Computed values

Sr$_{2}$Ca$_{2}$SbBiO (space group I4mm), (100) surface, 7.1 Å thick film; DFT-r2SCAN; workfunction 3.32 eV
double perovskite MoCoSr2O6 (space group I4/m, No. 87), Ca substitutional on Sr (CaSr), 1-in-6 replacement; DFT-r2SCAN (remark: not the ground state); lattice constant a 5.463 angstrom; unit cell dimension c 8.103 angstrom; average bond length at the dopant site (12 nearest neighbors) 2.761 angstrom; change in cell volume per atom -1.057 %
SrAuIn (space group Pnma), (100) surface, 7.7 Å thick film; r2SCAN+SOC; N(E) within ~0.2 eV of E$_{F}$ 0.649 states/eV per atom
α-Bi; optB88-vdW (remark: doubtful); N(E) within ~0.4 eV of E$_{F}$ 0.170 states/eV per atom
Sc$_{2}$RuNi (space group Fm$\bar{3}$m), Zr$_{\mathrm{Sc}}$ defect, substitution level 1/16; DFT-PBEsol; energy of substitution -0.04 eV
NbRhCoGa (space group I$\bar{4}$m2), Nb$_{\mathrm{Rh}}^{0}$ defect, 32-atom supercell, elemental reference states; N12 (remark: doubtful: it includes the strain energy of another functional's geometry); defect formation enthalpy ΔH$_{f}$ 1.84 eV
TiV$_{4}$Cr (space group C2/m), (010) surface, 10.4 Å thick film; r2SCAN+rVV10; workfunction 4.73 eV
Sr2Au3AgGa4 (space group C222), Cu substituting for Au (5-fold site), 1 in 9; DFT-HSE06; energy of substitution 0.77 eV
kyanite (Al2SiO5) (space group P-1); SevenNet-l3i5+D3(BJ) (machine-learned potential); formation energy from the elements -3.01 eV atom⁻¹ [experiment: formation enthalpy = -2591.7 kJ/mol (kyanite, 298.15 K)]
LaZrN2 (space group R-3m), Pb substituting for Zr, 1 in 7; DFT-HSE06; energy of substitution 6.43 eV
Sr$_{2}$Ca$_{2}$Bi$_{2}$S (space group I4/mmm), (100) surface, 10.3 Å thick film; DFT-r2SCAN; ⟨d$_{NN}$⟩ 2.951 angstrom; film thickness t from the outermost nuclear positions 8.730 angstrom; minimum interatomic distance 2.617 angstrom
CaPd$_{2}$In$_{7}$ (space group I4/mmm), In$_{\mathrm{Pd}}^{0}$ defect, 30-atom supercell, elemental reference states; TM (remark: doubtful: it includes the strain energy of another functional's geometry); defect formation enthalpy ΔH$_{f}$ 1.56 eV
B3 MgTe, P$_{\mathrm{Mg}}$ defect, substitution level 1/16; PBEsol+SOC; net spin magnetization integrated over the cell 0.993 Bohr magnetons; largest local spin magnetic moment μ$_{spin}$ 0.266 Bohr magnetons; magnitude of the largest atomic orbital magnetic moment 0.001 Bohr magnetons
Mn$_{3}$CrGa$_{2}$ (space group Amm2); MACE-MPA-0 (machine-learned potential); cell volume per atom 12.5 Å^3/atom
YInBi$_{2}$ (space group P4/mmm), (110) surface, 11.8 Å thick film; DFT-r2SCAN; surface energy per unit area 0.45 J/m2
In$_{5}$Ga$_{2}$N$_{7}$ (space group I$\bar{4}$m2); DFT-PBEsol; second-order elastic constant C$_{33}$ 198.4 GPa; second-order elastic constant C$_{44}$ 88.75 GPa; Poisson's ratio (Voigt–Reuss–Hill average) 0.314; estimated Vickers hardness (empirical correlation) 9.463 GPa